Calculated properties

| compound | symmetry | system | functional | theoretical energy gap between occupied and unoccupied states [eV] | cell spin magnetic moment [μ_B] | largest on-site spin moment [μ_B] |
|---|---|---|---|---|---|---|
| SeS | P212121 | Cl substituting for Se (site 2 of 2), 1 in 16 | HSE06+D3(BJ) | 1.260 | 1 | 0.351 |